Computed values

r²SCAN predicts that W₄VGe₃ (I4/mcm) (+1.5% biaxial strain in the (001) plane) (remark: doubtful: the average over energy may be far from the value at the Fermi level itself, and can even change the other way) has a density of states within about 0.4 eV of the Fermi level of 0.497 states/eV per atom.
PET-OMat-S (machine-learned potential) gives AlPtTcTi (F-43m) (remark: without LO-TO splitting) a highest zone-center phonon frequency of 300 cm⁻¹.